DFT results

amorphous In-Ga-Zn-O (In:Ga:Zn = 1:3:2), Zn atom (bonded to 4 O; 2.44 Å from the defect) at interstitial H (charge -1; as H on metal; nearest metals Zn at 1.7 Å, Zn at 1.7 Å, Zn at 2.4 Å, Zn at 3.1 Å and In at 3.1 Å) by LAK on r2SCAN geometries (remark: such values missed their lab check; a learned potential made the glass; usually not the lowest form at this charge) => nuclear quadrupole coupling constant C_Q of ⁶⁷Zn 16.4 MHz
4H-SiC, pair made of antisite C on the Si sublattice and H in an interstitial position (C_{Si}–H_{i}), on the quasi-cubic site of Si, net spin 1 μB at charge 0 and 0 μB at charge -1 by HSE06 hybrid DFT (remark: such values missed their lab check) => relaxation energy in charge state 0, from the equilibrium geometry of charge state -1 0.83 eV, Huang–Rhys factor in charge state 0, starting from the geometry of charge state -1 5.1, effective mode energy in charge state 0, one-dimensional 0/-1 configuration coordinate 168 meV, relaxation energy in charge state -1, from the equilibrium geometry of charge state 0 0.44 eV, Huang–Rhys factor in charge state -1, starting from the geometry of charge state 0 2.8, effective mode energy in charge state -1, one-dimensional 0/-1 configuration coordinate 166 meV
gas-phase ion-pair formation e⁻ + AlH2(tBu) → AlH(tBu)⁺ + H⁻ + e⁻ by ωB97M-V//ωB97X-D3(BJ) (remark: not checked against measurements) => Eth (thermochemical, 0 K) 9.12 eV
Cu(cyclo[CCHCHCHCH]) adsorbed on Al-terminated θ-CuAl2(001) by rev-vdW-DF2 => shortest bond between an Cu atom of the adsorbate and an Cu atom of the surface 2.39 angstrom, d_min(Cu–Al), adsorbate Cu to surface Al 2.49 angstrom, d_min(C–Al), adsorbate C to surface Al 2.00 angstrom, longest intra-adsorbate C-C bond length 1.45 angstrom, d_max(Cu-C) within the adsorbate 2.29 angstrom